Computed values

orthorhombic LiInS$_{2}$, [100]–[010] shear strain: +1.5%
functional: HSE06@PBE
theoretical energy band gap: 3.11 eV
expt.: unstrained LiInS2 (orthorhombic, Pna21): band gap 3.57 eV (direct)

BaPbSn2O6 [P4/mmm]
functional: GW (G0W0@PBE)
theoretical energy band gap: 2.52 eV

Cu$_{5}$NiSn$_{2}$ [Amm2], under 2.5 GPa
functional: PBEsol
theoretical energy band gap: 0.00 eV

AlB$_{7}$P$_{8}$ [Imm2], under 1.5 GPa
functional: PBE+D2
theoretical energy band gap: 0.00 eV

CaAg$_{4}$PSb [R3m]
functional: r²SCAN
theoretical energy band gap: 0.00 eV

Sc$_{3}$In$_{2}$GaSe$_{6}$Te$_{3}$, 2D slab
functional: HSE06
remark: doubtful: the step to a band edge, which was taken from another method's bands, may not hold here
theoretical energy band gap: 0.52 eV

Nb$_{2}$CoCuSn$_{2}$ [P3m1], uniaxial [1$\bar{1}$00] strain of +4.5%
functional: PBE
theoretical energy band gap: 0.00 eV

Li2Nb4O11 [C2/m]
functional: PW91
theoretical energy band gap: 2.67 eV

Nb$_{3}$Co$_{3}$Ge$_{2}$Si [P$\bar{6}$2m], ε$_{biax}$ = -2% in the (10$\bar{1}$0) plane
functional: LDA
theoretical energy band gap: 0.00 eV

Zn5S2Se2Te [Imm2]
functional: HSE06@PBE
theoretical energy band gap: 1.86 eV

IrWO5 [Amm2]
functional: PBEsol
theoretical energy band gap: 0.00 eV

Pb$_{2}$SnTiO$_{6}$ [Pmm2], ε$_{biax}$ = -1.6% in the (001) plane
functional: LDA
theoretical energy band gap: 1.86 eV

SrTiO$_{3}$ [P4/mbm], ε$_{biax}$ = -0.8% in the (110) plane
functional: PBEsol
theoretical energy band gap: 1.80 eV
expt.: unstrained SrTiO3 (cubic perovskite): band gap 3.25 eV (indirect)

SiGe [P-6m2]
functional: HSE06@PBE
theoretical energy band gap: 0.86 eV
expt.: Si0.5Ge0.5 (alloy, amorphous): optical gap 1.45 eV (film, hydrogenated a-Si,Ge:H, about 50 at.% Ge, glow discharge, Tauc plot)

TiSnNbS$_{6}$ [P3m1], uniaxial [11$\bar{2}$0] strain of -2%
functional: LDA
theoretical energy band gap: 0.00 eV

PtCdAl2 [P-3m1], on the lattice of PtZnAl2
functional: PBEsol
theoretical energy band gap: 0.00 eV